BaV3O8 in P-1, (102) surface, ending in half a plane of O over O, from the bulk band edges; HSE06 hybrid DFT; ionization energy 7.41 eV
SrZnNiF<sub>6</sub> in P-31c, trigonal, (10-12) surface, 2 F termination above 2 F and ZnNi, from the bulk band edges; HSE06 hybrid DFT; ionization energy 8.39 eV